DFT results

Calculations on MoSSe (space group No. 156) (on the lattice of HfSSe) with rev-vdW-DF2 yield a mean distance to the nearest neighbour of 2.538 Å and a mean distance from the Mo site to its 6 nearest neighbours of 2.563 Å. With DFT-PBE, we obtain for Pb2TiNbO6 (space group No. 123) (-2.25% biaxial strain in the (001) plane, other dimensions held) a mean distance to the nearest neighbour of 2.125 Å, a shortest distance from Ti to its first shell of neighbours of 1.970 Å and a longest distance from Ti to its first shell of neighbours of 1.999 Å. With PBE+D3(BJ), we obtain for ZnZrI6 (space group No. 146) (+3% shear strain between [11-20] and [1-100]) a mean distance to the nearest neighbour of 2.827 Å, a shortest distance from Zn to its first shell of neighbours of 2.801 Å and a longest distance from Zn to its first shell of neighbours of 2.890 Å. With PBE+D3(BJ), we obtain for InGa3Te4 (space group P3m1) (+2% biaxial strain in the (0001) plane, other dimensions held) a mean distance to the nearest neighbour of 2.644 Å, a shortest distance from Ga to its first shell of neighbours of 2.461 Å and a longest distance from Ga to its first shell of neighbours of 2.725 Å.